Simulation summary

When Sc4BBr5 in C2/m is calculated with DFT-r2SCAN, the unscreened plasma energy of free electrons is 1.94 eV, the least unscreened plasma energy over polarisations is 0.49 eV, the lowest plasmon is 1.18 eV, the interband onset is 0.31 eV, the width of clear window above plasmon is 0.08 eV and the sunlight absorbed by an opaque piece is 74 %.